Formula  Symmetry  System  Method  Remark  Result
TaHfC2  P-6m2, No. 187  neutral vacancy on the Hf sublattice, supercell size: 32 atoms  LAK  -  electronic density of states near the Fermi level (within about 0.4 eV) 0.236 states/eV per atom
CaAl2Si2-type BaCd2As2 (10-11) surface  P-3m1, No. 164  6.9 Å thin film  DFT-r2SCAN  -  electron affinity (EA) 3.50 eV
RhCo  P-6m2, No. 187  substitutional Ru on the Co site, substitution level 1/18  PET-OMat-S (machine-learned potential)  -  ΔE_sub 0.26 eV
MgBeZn2S4  R3m, No. 160  neutral vacancy on the Mg sublattice, supercell size: 32 atoms  DFT-PBEsol  doubtful: the moment doesn't fit the electron count, so bands are partly filled on this k-mesh  net spin magnetic moment per cell 0.800 μ_B; maximum site-projected spin moment 0.143 μ_B
In3AlGa2P3As3  P31m  -  DFT-PBE  -  polycrystalline longitudinal sound velocity 4.680 km s⁻¹; transverse elastic wave velocity in the polycrystal 2.655 km s⁻¹; Debye temperature from elastic constants 300.6 K
nickel hydride (110) surface  Fm-3m, No. 225  21.1 Å thin film  DFT-PBE  -  work function φ 4.46 eV
SnSi5C6  Pm, No. 6  -  DFT-PBEsol  doubtful: it includes the strain energy of another functional's geometry  ΔHf -0.03 eV per atom
Ga2Al2GeO8  C2/m, No. 12  -  DFT-PBEsol  -  bulk elastic modulus 169 GPa
hexagonal copper(II) sulfide (0001) surface  -  5.4 Å thin film  DFT-PBEsol  -  average nearest-neighbor distance 2.180 angstrom; slab thickness between the outermost nuclei 2.945 angstrom; shortest interatomic distance d_min 2.180 angstrom
Si4CGe3  Amm2, No. 38  neutral vacancy on the Ge sublattice (site 2 of 2), 32-atom supercell, elemental reference states  DFT-r2SCAN  doubtful: it includes the strain energy of another functional's geometry  formation energy E_f 1.11 eV
Co4Cu3Al7  P3m1  Cd substituting for Cu (next to 3 Al and 9 Cu), 16.7% Cd  DFT-PBE  -  electronic density of states near the Fermi level (within about 0.4 eV) 0.648 states/eV per atom; electron spin polarization in an energy window around EF -32.93 %; net spin magnetic moment per cell 6.691 μ_B; maximum site-projected spin moment 1.222 μ_B
WC-type niobium nitride (11-20) surface  -  10.3 Å thin film  revPBE  -  electronic density of states near the Fermi level (within about 0.2 eV) 0.450 states/eV per atom